DFT results

1. Si (111)/NbSn$_{2}$ interface: r2SCAN with HSE06 band edges (remark: this method failed its lab check) electron barrier 0.54 eV, hole barrier 0.58 eV
2. Hf4CuSi4 on GaAs(001): r2SCAN with HSE06 band edges (remark: this method failed its lab check) electron barrier 0.73 eV, hole barrier 0.49 eV